Calculated properties

- B$_{6}$Sr (Pm-3m), -1.5% [110] uniaxial strain: GGA-PBEsol strain energy per atom 1.621 meV per atom, uniaxial tensile stress (negative in compression) -3.312 GPa
- B$_{3}$InN$_{4}$ (Amm2): PET-OMat-S (machine-learned potential) B$_{0}$ 169 GPa